{"formula": "CoTeI", "case": "neutral Co vacancy in a sheet, 36-atom supercell", "xc": "HISS", "net spin magnetization integrated over the cell [μB]": 1}
{"formula": "ordered Mg0.375Zn0.625S0.875Se0.125", "sg": "No. 156", "case": "substitutional Al on the Zn site (site 5 of 5), sublattice concentration 1/15", "xc": "LDA", "remark": "doubtful: it includes the strain energy of another functional's geometry", "substitutional energy [eV]": 1.0}
{"formula": "ZnCdSe2", "sg": "Pmn21", "xc": "vdW-DF-cx", "heat of formation [eV per atom]": -0.5}
{"formula": "Sc6AlGaO", "sg": "No. 216", "xc": "SCAN+rVV10", "mean atomic volume [Å^3/atom]": 19}